Computed values

Calculations on AuInSb (No. 129) with MACE-MPA-0 (machine-learned potential) yield a volume of 25.9 Å³ per atom.
Calculations on SrAgIn (No. 44) with r2SCAN+rVV10 yield a volume of 27.0 Å³ per atom.